Simulation summary

Compound, Space group, Case, Functional, Theoretical band gap [eV]
FeNi9Zn2, P4/mmm, -2% biaxial strain in the (001) plane, r2SCAN, 0.00